Simulation summary

With rev-vdW-DF2 on r2SCAN+rVV10 geometries, we obtain for the reaction Si-O + H2O → Si-OH + H-O of one molecule with one Si-O bond in amorphous phase of Y₂Si₂O₇ (for one 1.57 Å Si–O bond chosen for a low-energy transition state, attacked Si bonded to 4 O, leaving O bonded to 1 Si and 1 Y with a bond angle of 139°) (remark: the same calculation in r2SCAN+rVV10 missed its lab check on reaction energies; a learned potential made the glass; other bonds change too; the search is unsure in glasses with a metal; the attacked bond doesn't fully break; includes a lasting rearrangement of the glass) an E(product) − E(empty glass) − E(free molecule) of -0.31 eV.

Calculations on the band of the symmetric N-H stretch of hydrogen-bonded NH2 bonded to Hf and Si (one mode per cell) at the reacting site before the step N-HfCl3* + NH3 → N-HfCl2(NH2)* + HCl (earlier: HfCl4 binds at N-H and loses Cl as HCl) on β-phase Si₃N₄ (0001) surface with areal densities of 6.0 NH₂/nm² and 6.0 NH/nm² (in-plane cell area of 1.5 nm²) with PBEsol yield a mean bond distance of the stretching bonds of 1.033 Å.

Calculations on oxygen impurity at the (11-24)[1-100] symmetric tilt boundary in hexagonal close-packed ruthenium (lowest-energy site, one solute atom per 0.65 nm²) with r2SCAN yield a distance between the oxygen solute and its closest ruthenium neighbor of 1.94 Å, a Bader charge of the O solute of -0.99 e and a V_Vor(O solute) of 10.8 Å³.

With LAK on r2SCAN geometries, we obtain for an O atom (bonded to 3 Ga at 1.81 to 1.96 Å) in amorphous Ga-Zn oxide (Ga:Zn = 5:1) (defect-free, quenched sample 1) (remark: such values missed their lab check; a learned potential made the glass; the sign means little, as η is near 1) an electric quadrupole coupling constant C_Q of the O-17 nucleus of 4.90 MHz.

With HSE06 on r2SCAN+rVV10 geometries, we obtain for Al₀.₇₅Sc₀.₂₅N:Zn (rock salt, 6.25 cation% Zn, 2.08% of N sites vacant for charge compensation) (fully relaxed Al₃₃Sc₁₂Zn₃N₄₇ supercell, one special quasi-random structure) (remark: not checked against measurements) a ΔE_VBM with respect to the wurtzite phase (aligned at anion sites) of 0.97 eV and a LUMO level relative to the wurtzite phase's LUMO, aligned at the anions of -0.05 eV.

Calculations on an O vacancy near the interface of amorphous La2O3 on amorphous SiO2 (1.8 Å into the amorphous La2O3 from interface 1, total charge 0, reaction: the O vacancy + H2 → 2 H on its cations) with r2SCAN (remark: one path at one site in one model; the products have a lower arrangement; a lower spin state wasn't relaxed; not checked against measurements) yield a barrier height for the reverse reaction of 2.47 eV and an energy change of the reaction (products minus reactants) of -2.26 eV.

With r2SCAN, we obtain for a Ga atom (neighbours O at 1.82, 1.83, 1.84 and 1.86 Å; nearest metal Zn at 2.91 Å; 2.6 Å from the defect) at interstitial H (charge 0; as H on metal; nearest metals Zn at 1.7 Å, In at 2.3 Å, Zn at 2.5 Å, Ga at 2.6 Å and Ga at 3.2 Å) in amorphous mixed oxide of indium, gallium and zinc in the atomic proportions 1:3:6 (remark: a learned potential made the glass; the structure isn't a minimum in HSE06; this method's Ga and In couplings were 30 to 70% too small in two measured radicals; the isotropic part lacks core polarization; this form is never the stable one in HSE06) an a_iso for ⁶⁹Ga of -22.2 MHz, a principal value of A(⁶⁹Ga) with the smallest magnitude of -21.7 MHz, a ⁶⁹Ga hyperfine tensor eigenvalue of second-largest magnitude of -22.3 MHz and a gallium-69 principal hyperfine parameter A of largest magnitude of -22.8 MHz.

Calculations on scandium-doped monoclinic Hf₀.₅Zr₀.₅O₂, S.G. P21/c, 6.25% cation-site doping, O-site vacancies 1.56% compensating and 3.12% uncompensated (fully relaxed Hf₁₅Zr₁₅Sc₂O₆₁ supercell, one special quasi-random structure) with LDA (remark: not checked against measurements) yield a smallest pseudocubic lattice constant of 5.067 Å, a length of the middle pseudocubic axis of 5.152 Å and a longest edge of the pseudocubic cell of 5.208 Å.